Calculated properties

bare Ru(0001) surface, reaction [C6H15O3Si]* + Ru(dmbd)(CO)3 → [C6H15O3Si]Ru(dmbd)(CO)2* + CO (Ru(dmbd)(CO)3 = tricarbonyl(2,3-dimethylbutadiene)ruthenium) at a full inhibitor layer of trimethoxy(propyl)silane (bound by Si(nPr)(OMe)3 → SiC6H15O3* + ½ H2; 1.9 per nm²), lateral cell area 1.57 nm², under 10 Pa of gas by transition-state theory on rev-vdW-DF2//r²SCAN+rVV10 (remark: not checked against measurements; with estimated vibrations) => log10(net TOF / s⁻¹) at 150 °C, without competing reactions -18.8, log10(net TOF / s⁻¹) at 250 °C, without competing reactions -15.8, log10(net TOF / s⁻¹) at 350 °C, without competing reactions -13.7
one added water molecule (whole or as two hydroxyls) in amorphous Ga-Zn oxide (Ga:Zn = 1:5), at a site beside a void where it rests at charge 0 as two hydroxyls, with O bonded to Zn at 1.94 Å, Zn at 2.01 Å, Zn at 2.36 Å, and O bonded to Zn at 2.12 Å, Zn at 2.13 Å, Zn at 2.14 Å, Fermi level at the conduction band minimum, against water vapour by r2SCAN (remark: a learned potential made the glass; not checked against measurements, and a related check on crystals missed; without dispersion; one site in one model) => E^f (q = 0) -1.81 eV
hydroxylated monoclinic HfO2(-111), with 2.3 terminal OH and 2.3 bridging OH per nm², C atom (in C6H18HfN3; bonded to 3 H and N; one of 6 alike) of reacted Hf(NMe2)4 (split into C6H18HfN3 (on Hf and O) and C2H7N (with H from the slab, with no bond to the surface)), coverage 0.76 per nm² by r²SCAN ΔSCF on r²SCAN+rVV10 geometries (remark: not checked against measurements; other products may be lower) => shift of the carbon 1s binding energy from that of carbon bonded to 3 H and one N in tetrakis(dimethylamino)hafnium vapour -0.22 eV, initial-state contribution to the C 1s core-level shift relative to C bonded to 3 H and N in gas-phase Hf(NMe2)4 0.63 eV, final-state contribution to the C 1s binding energy shift relative to C bonded to 3 H and N in gas-phase Hf(NMe2)4 -0.85 eV
oxygen vacancy in low-density amorphous InGaZnO4 (5.53 g/cm³), realization no. 7 of the 168-atom cell by HISS (remark: a learned potential made the glass; not checked against measurements; the highest saddle's energy is only estimated) => activation energy for long-range migration out of the deepest trap site, charge +2 1.82 eV
the aqueous oxidation of the Si-C bond of Si(OH)3-CH2SiH3 (a cluster model of SiC or SiCO) by H2O2 with F⁻, 3 further explicit waters, etchant at 1 mol/L, its parts already together, multistep oxidation by r²SCAN-D4/SMD//B3LYP-D4 (remark: this method missed its lab check) => Gibbs free energy barrier at 25 °C (largest rise from the reactants or any preceding minimum) 106.5 kJ/mol, log10 of the Eyring rate constant per bond (s⁻¹) at 25 °C and 1 M preassociated etchant -5.9
vacuum-separated ZrO2 (100) slab containing 6 cation layers and constructed from the monoclinic structure (space group P21/c), H2O uptake: 3 per 28 Å² per face by r²SCAN on r²SCAN+rVV10 geometries (remark: not checked against measurements; some molecules are loosely bound and turn easily; sensitive to the arrangement of H) => absolute vacuum-level difference between the two surfaces 0.02 eV
excess carbon atom in a-Ta36Si14N50, in one cell, at the most stable site, with nearby atoms Si 1.78, Si 1.81, Ta 2.12, Ta 2.12 Å away by r2SCAN (remark: a learned potential made the glass) => lowest of the three C vibrational frequencies with host atoms fixed 637 cm-1, second-highest of the three vibrational frequencies of C in the frozen host 778 cm-1, C vibrational frequency (frozen host, highest of three modes) 811 cm-1
substitutional N on the O site in amorphous In-Ga-O (In:Ga = 2:1), O site with bonds to Ga (1.92, 1.94 Å) and In (2.06 Å) before defect formation, ε_F at the CBM, μ = ½E(N2) and ½E(O2) by DD-PBE0 (remark: a learned potential made the glass; not checked against measurements, and a related check on crystals missed; one site in one model) => E^f (q = +1) 4.39 eV, E^f (q = -1) 3.68 eV
Rh-on-Rh(111) thermal ALD (precursor: Rh(EtCp)(1,3-CHD), reactant: H2O2), doses: 10 Pa for 2 s then 100 Pa for 10 s, with 5 s purges, chd: 1,3-cyclohexadiene by a mean-field microkinetic model on r²SCAN+rVV10//rev-vdW-DF2 (worse than guessing on published processes) (remark: this model missed its lab check; depends on steps whose barriers are unknown; the model has no sink for the precursor's carbon, so any that stays limits growth; no sign that the precursor is stable; the slab's lower magnetic state isn't used) => T_max of the ALD window (temperature scan from 50 to 400 °C) 400 °C
second transition state in the aqueous cleavage of the Si-Si bond of Si(SiH3)F2-SiH3 (a cluster model of silicon) by HF, 4 further explicit waters, etchant at 1 mol/L, associative path; at this point: Si-Si breaks and 2 H transfers by ωB97M-V/SMD//B3LYP-D4 => Wiberg bond index (WBI) for the Si-Si bond to the departing group 0.04, q_IAO(central Si) 1.65 e, net atomic charge of the leaving Si from IAO population analysis -0.21 e
Ir (iridium) (Fm-3m), under [110] uniaxial tensile stress by r2SCAN => minimum eigenvalue of the acoustic tensor at 5% tensile strain 129.6 GPa, minimum eigenvalue of the acoustic tensor at 7.5% tensile strain 65.9 GPa
clean α-Al2O3(0001) surface, ordered monolayer of the carboxylic acid C5H10O2 (R-COOH → RCOO* + H*, R = butyl, H* on a surface anion), coverage 2.56 molecules nm⁻², 1 per surface cell by BEEF-vdW on rev-vdW-DF2 geometries (remark: not checked against measurements) => monolayer formation energy per molecule from the uncoated substrate and the vapor (negative values favorable) -2.23 eV
free pair of neutral lithium and lead atoms, pair energy minus the sum of the isolated-atom energies, lowest state found by scalar-relativistic ωB97M-V (remark: not checked against measurements) => two-body interaction energy at 0.4 Å separation 796.9 eV, two-body interaction energy at 0.45 Å separation 577.8 eV, two-body interaction energy at 0.5 Å separation 429.6 eV, two-body interaction energy at 0.6 Å separation 253.2 eV
the gas-phase dissociation COCl2⁺ → ClCO + Cl⁺ by ωB97M-V//ωB97X-D3(BJ) (remark: not checked against measurements) => 0 K dissociation energy 4.89 eV
amorphous indium gallium zinc oxide with an atomic ratio of In:Ga:Zn = 4:1:1, O atom (bonded to 2 In, 1 Ga and 1 Zn; 2.55 Å from the defect) at an O vacancy holding two H (charge 0; as two H on metals; the missing O was bonded to 3 In and 1 Ga; nearest metals In at 2.2 Å, In at 2.2 Å, In at 2.2 Å, Ga at 2.3 Å and In at 3.1 Å) by LAK on r²SCAN geometries (remark: such values missed their lab check; a learned potential made the glass) => oxygen-17 quadrupolar coupling C_Q 4.03 MHz
interstitial oxygen near the interface between amorphous HfO2 and the underlying amorphous InGaZnO4, 1.8 Å into the amorphous HfO2 from interface 1, bonded to 3 Hf at charge +2, bonded to 1 Ga + 2 Hf + 1 In at charge -2 by HSE06 (remark: one site in one model; the defect moves or rebonds away from this site; its depth differs with its charge; this method missed its lab check; includes rebonding) => mass-weighted displacement ΔQ between charge states 0 and -2 32.0 amu^½ Å
the reaction MoH2Cp2* + O* → MoH2(cyclo[CCHCHCHCH])(Cp)* + OH* on Mo(111) by optB88-vdW//rev-vdW-DF2 (remark: the same calculation in rev-vdW-DF2 missed its lab check) => activation barrier from reactants adsorbed at infinite separation 0.80 eV
H-terminated Si(001)-(2×1) under −3.0% biaxial strain, neutral Sb atom on Si's site, in-plane supercell area of 2.22 nm² by r²SCAN+rVV10 (remark: a state is metallic, and so sensitive to the k-mesh) => change in the cell's outward dipole (with Sb in the sixth atomic layer, from the slab with Sb in the ninth atomic layer) 0.25 e Å
Si–H bond cleavage in the silicon cluster model Si(SiH3)2F-H by OH⁻ in aqueous solution, associative pathway, 3 additional explicit waters, etchant concentration 1 mol/L by PBE0-D3(BJ)/SMD//B3LYP-D4 (remark: this method missed its lab check; the change with temperature is unreliable) => log10 of the pseudo-first-order Eyring rate constant per bond in s⁻¹ at 80 °C and 1 mol/L etchant 5.9
(101) surface of α-cristobalite SiO2 with a single-silanol density of 4.9 nm⁻², N atom (in C8H12HfNO2; bonded to 2 C and Hf) of the adsorbed product of the step O-Hf(C5H5)(NMe2)2* + HCOOH → O-Hf(C5H5)(NMe2)(O2CH)* + HNMe2 (earlier: HfCp(NMe2)3 binds at O-H and loses NMe2 as HNMe2), coverage = 0.61/nm2 by PBEsol ΔSCF on r²SCAN+rVV10 geometries (remark: not checked against measurements; the product may have lower forms) => binding-energy shift of the N 1s photoelectron line from that of N with 2 C and one Hf as bonded neighbours in the gaseous HfCp(NMe2)3 precursor 0.16 eV
Si(111):H (1 H per top Si), etch step (*Si)GeH2(OH) → *SiH + GeH(OH)(g) (GeH(OH) leaving), simulation cell of 1.15 nm² by transition-state theory on r²SCAN+rVV10 (remark: this method missed its lab check on barriers) => log10 rate constant for passage through the transition state (s⁻¹, T = 25 °C) -11.2, log10 rate constant for passage through the transition state (s⁻¹, T = 250 °C) -0.8, log10 rate constant for passage through the transition state (s⁻¹, T = 600 °C) 4.7
PtPb (P63/mmc) by r2SCAN (remark: not checked against measurements) => (ρ₀λ)_a, constant mean free path 8.67 ×10⁻¹⁶ Ω m², c-axis ρ₀λ figure of merit in the constant-mean-free-path approximation 15.7 ×10⁻¹⁶ Ω m², (ρ₀λ)_avg, average over transport directions, constant mean free path 10.2 ×10⁻¹⁶ Ω m²
dissociation of gas-phase Co(NH2)⁻ into Co and NH2⁻ by ωB97M-V//ωB97X-D3(BJ) (remark: not checked against measurements) => 0 K dissociation energy 3.17 eV
organosilicate glass (SiCOH) in porous form (methyl:Si = 2:3, cell formula Si27C18O45H54), reaction Si-CH3 + HCl → Si-Cl + CH4 of one molecule with one Si-CH3 bond, at one 1.84 Å bond picked for a low transition state, with the attacked Si bonded to O at 1.62, O at 1.62, O at 1.63 and C at 1.84 Å, and the leaving C to 3 H and 1 Si at angles of 111°, 111° and 112° to the bond by rev-vdW-DF2 on r²SCAN+rVV10 geometries (remark: the same calculation in r2SCAN+rVV10 missed its lab check on reaction energies; the glass is a bond-switching model) => ΔE_rxn (vs. free molecule + empty glass, by-product removed to the gas phase, negative = favourable) -0.97 eV
the reaction cyclo[C(CHCH)CHCHCHCH]* → cyclo[C(CCH)CHCHCHCH]* + H* on Al/Co-terminated CoAl(110) by optB88-vdW//rev-vdW-DF2 (remark: not checked against measurements) => reaction energy with each species adsorbed separately -0.25 eV
bare Pt(111) versus amorphous HfO2 with 6.7 OH per nm², initial uptake of MoO2Cl2 after the inhibitor butanethiol (100 Pa; a full layer wherever it stays), precursor at 10 Pa by transition-state theory on rev-vdW-DF2//r²SCAN+rVV10 (no better than guessing on published processes) (remark: this method missed its lab check on sticking probabilities; first steps on ideal surfaces, not a film's selectivity; one patch of a glass that a learned potential made; the limits are for a further step that takes 1 s or no time; this approach missed its lab check on selectivity; uptake on Pt(111) is rough) => lower bound on log10(r_uptake on Pt(111) / r_uptake on HfO2) at 250 °C -26.6, maximum log10 ratio of uptake rates, Pt(111) over HfO2, at 250 °C (upper bound) -12.4
Ge(100)-(2×1)-H with singly H-terminated dimer atoms, reaction Ge-H* + SiH3(NiPr2) → Ge-SiH3* + HNiPr2 (ligand exchange on a hydrogen-ended surface), A = 1.28 nm² per surface cell by ωB97M-V//r²SCAN+rVV10 (remark: not checked against measurements) => E_ads before reaction (negative = bound) -0.56 eV, energy of the separated products relative to the separated reactants -0.09 eV, ΔE_rxn from the separated reactants to the adsorbed products, prior to desorption -0.43 eV, product desorption energy 0.34 eV
HF/freestanding 1L-MoS2 with V_S in the top S plane at a concentration of 1 per 16 sites of that plane, associative (non-dissociative) adsorption at 0.72 nm⁻² by r²SCAN+rVV10 => closest-contact distance between adsorbate H and surface Mo atoms not bonded to each other 3.04 Å, largest Δd(F-H) on adsorption 0.013 Å
gas-phase reaction TiEt4 + H2S → TiEt3(SH) + C2H6 by PBE0-D3(BJ) (remark: not checked against measurements) => heat of reaction at 298 K (ΔH, negative if exothermic) -144.1 kJ/mol, reaction entropy ΔS_r (298 K, 1 bar) -6 J/(mol K)
zinc blende AlN with Cr on 4.17% of the cation sites, stress-free, one quasi-random Al46Cr2N48 cell by HSE06 on r²SCAN+rVV10 geometries (remark: not checked against measurements) => total energy relative to the wurtzite structure 54.5 meV per formula unit
SiF3/PtSi(011), Si-terminated, axes b < a < c by r²SCAN+rVV10//rev-vdW-DF2 (remark: the same calculation in rev-vdW-DF2 missed its lab check) => formation energy referenced to gas-phase HF, SiH4 and H2 -5.07 eV
amorphous indium gallium zinc oxide with an atomic ratio of In:Ga:Zn = 4:2:3, H atom (neighbours In at 1.84 Å (which has 4 O), In at 2.05 Å (5 O); nearest O at 2.50 and 2.69 Å) at an O vacancy holding two H (charge +2; as one H on metal and a hydroxyl; the missing O was bonded to 3 In; nearest metals In at 2.0 Å, In at 2.2 Å, In at 2.2 Å, Ga at 3.0 Å and Zn at 3.1 Å) by r2SCAN (remark: such values missed their lab check, which had only other elements; a learned potential made the glass) => nuclear quadrupole coupling constant C_Q of ²H 0.054 MHz, quadrupolar asymmetry parameter η_Q 0.29